At the RPBE level, a Ge dangling bond (backed by three Ge) near the interface of Al2O3 on Ge(001) (0.6 Å into the Ge from interface 2, the lower (001) face of Ge against Al2O3, total charge 0, reaction: among the atoms of Ge• + HCl, a step that breaks O-Al, Al-Cl, O-H and Al-Cl and forms Ge-Cl, Ge-H and Al-O) (remark: one path at one site in one model; not checked against measurements) shows an energy difference between final and initial states, E_f − E_i of 1.96 eV.
At the PBEsol on r²SCAN geometries level, the recoil ejection of F from the surface of fluorinated bixbyite-phase In2O3 (111) surface with 3.4 bridging F per nm² (PKA: outermost F, 2 F-In bonds to the surface, polar angle 25° from the outward normal, random unblocked azimuth, 1.78 nm² cell, 0 K) (remark: not checked against measurements) shows an energy required to fully detach neutral F without re-optimisation of any atomic positions of 5.03 eV.
At the r²SCAN+rVV10//rev-vdW-DF2 level, the reaction cyclo[CH(O)CHCHCHCHCH]* → CHCHCHCHCHCHO* on Rh(100) (remark: the same calculation in rev-vdW-DF2 missed its lab check) shows a forward activation barrier from the adsorbed reactant of 0.91 eV.
At the r²SCAN+rVV10 level, a shorted capacitor of wurtzite Al0.67Sc0.33N (0001) between Mo(110) electrodes (8 cation planes thick, ordered alloy with zigzag chains of the rarer cation, bcc Mo strained to fit the film, abrupt single-domain model, with 1 N removed and 1 O added for each outermost cation at its top interface, polarized away from the top interface, planes counted from the interface that the polarization points away from) (remark: not checked against measurements) shows a PDOS of cation plane 1 at the Fermi level of 0.089 per eV per cation, a PDOS of cation plane 2 at the Fermi level of 0.0039 per eV per cation, a PDOS of cation plane 3 at the Fermi level of 0.00077 per eV per cation, a PDOS of cation plane 4 at the Fermi level of 0.00015 per eV per cation, a PDOS of cation plane 5 at the Fermi level of 0.00028 per eV per cation and a PDOS of cation plane 6 at the Fermi level of 0.0014 per eV per cation.
At the LC-ωPBE-D3(BJ)/SMD//B3LYP-D4 level, Ge–O bond cleavage by aqueous F⁻ in Ge(OH)F2-OSiH3 (a cluster model of SiGe oxide) (extra explicit H2O: 3, etchant: 1 M, path: second alternative to the lowest found, mechanism: associative) (remark: this method missed its lab check) shows a free energy of activation ΔG_act (25 °C, max. rise from reactants or any prior minimum) of 34.9 kJ mol⁻¹.
At the HISS + transition-state theory with a kT/h prefactor level, a near-interface Si dangling bond backed by three N, Si3N4 on the polar faces of Al0.25Ga0.75N (1.0 Å into the amorphous Si3N4 from interface 2, the N face, (000-1), of Al0.25Ga0.75N against Si3N4, total charge 0, reaction: Si-H + H′2 → Si-H′ + HH′) (remark: one path at one site in one model; not checked against measurements) shows a log10 of the zero-point-energy-corrected forward reaction frequency in Hz (s⁻¹) at 125 °C of -11.6, a log10 of the zero-point-energy-corrected forward reaction frequency in Hz (s⁻¹) at 400 °C of -1.3, a log10 k_r (s⁻¹, ZPE-corrected, T = 125 °C) of -20.4 and a log10 k_r (s⁻¹, ZPE-corrected, T = 400 °C) of -6.5.
At the PBEsol level, Hf on Ta's site in rock-salt TaC [Fm-3m] (remark: not checked against measurements) shows a principal value of the isotropic elastic dipole tensor, P (positive = expansive) of 4.5 eV.
According to HSE06, the C_Si-Mg_Si complex in 4H-carborundum (4H polytype, charge +1, spin 3/2, on the hexagonal site of Si and the quasi-cubic site of Si, about Cs symmetry, nucleus: C with 3 Si at 1.86 Å and 1 Mg at 2.24 Å, 5.23 Å from the atom with the most spin) has a ¹³C isotropic hyperfine parameter a_iso of 17.5 MHz, a dipolar part of the ¹³C hyperfine interaction, (A∥ − A_iso)/2 of 12.8 MHz, a site spin magnetisation (Voronoi-cell integration) of 0.418 electrons, a PAW-sphere s spin population of the atom of 0.015 electrons and a p contribution to the site's PAW-sphere spin magnetisation of 0.222 electrons.